DFT results

With PBEsol, we obtain for bixbyite In2O3 (+3% biaxial strain in the (111) plane) a lowest optical phonon at the zone centre (negative if imaginary) of 93.75 cm⁻¹. Calculations on CsRbPdH4 in Pmmm with SevenNet-l3i5 (machine-learned potential) yield a lowest optical phonon at the zone centre (negative if imaginary) of 43.34 cm⁻¹. With HISS, we obtain for tetragonal Rb2TeBr4I2 in I4/m a lowest optical phonon at the zone centre (negative if imaginary) of 22.22 cm⁻¹. Calculations on tetragonal ordered HgSn0.5Si0.5As2 in I-4 with LDA yield a lowest optical phonon at the zone centre (negative if imaginary) of 26.07 cm⁻¹.